monoclinic ZrO2 (space group P21/c), Nb on Zr's site next to interstitial F, charge -2, spin 1, about C1 symmetry, nucleus: Nb with 7 O at 2.07 to 2.35 Å, part of the defect and with the most spin / HSE (remark: transition-metal guests' couplings missed their lab check; much of the isotropic part may be the PAW potential's error; the PAW potential put a test molecule's isotropic part far off; the orbital term is left out, and may be large) / smallest-magnitude principal value of the ⁹³Nb hyperfine tensor: -197 MHz / intermediate-magnitude principal value of the ⁹³Nb hyperfine tensor: -248 MHz / largest-magnitude principal value of the ⁹³Nb hyperfine tensor: -257 MHz / core-polarisation contribution to A_iso(⁹³Nb): -42.7 MHz